DFT results

| Formula | Space group | System | experimental value | Method | Remark | Result |
|---|---|---|---|---|---|---|
| orthorhombic RhSr2CdO5 | Immm | - | - | r²SCAN | - | formation energy -1.81 eV per atom |
| triclinic GaCsBr6 | P1 | - | - | evGW0@r2SCAN | - | computed band gap 5.36 eV |
| monoclinic Fe2Mn7O6 | C2/m | - | - | r²SCAN | - | volume 11.7 Å³ per atom |
| Cd5HgSe4Te2 | P3m1 | - | - | GGA-PBEsol | - | bulk modulus 47 GPa |
| LiMgSc8Cu2Zn4 | P2/m | - | - | N12 | - | density of states within about 0.4 eV of the Fermi level 1.016 states/eV per atom |
| trigonal SbB7P6As2 | P3m1 | - | - | MACE-MPA-0 (machine-learned potential) | - | lowest optical phonon at the zone centre (negative if imaginary) 22.51 cm⁻¹ |
| SrP3 | C2/m | at 1 GPa | - | PET-OMat-S (machine-learned potential) | - | volume 21.8 Å³ per atom |
| rhombohedral Ni3RuSrO8 | R-3m | - | - | SOGGA11 | - | density of states within about 0.4 eV of the Fermi level 0.583 states/eV per atom; spin polarisation near the Fermi level 24.74 %; largest spin moment on one atom 1.314 μB |
| rhombohedral Zn3HgSn3S7 | R3m | - | - | HSE | - | density 4.382 g/cm³; mean distance to the nearest neighbour 2.477 Å; lattice constant a 3.913 Å; lattice constant c 83.78 Å; mean distance from the Sn site to its 4 nearest neighbours 2.878 Å |
| orthorhombic CrTe2 | Pnnm | - | - | MACE-MPA-0 (machine-learned potential) | not the ground state | volume 25.8 Å³ per atom |
| rutile CrO2 | - | - | saturation moment per atom 0.653 μB (powder) | r²SCAN | not the ground state | net magnetic moment 0.00 μB per atom |
| monoclinic ordered WGe0.5Sn1.5 | Cm | - | - | TPSS | doubtful: it includes the strain energy of another functional's geometry | formation energy 0.26 eV per atom |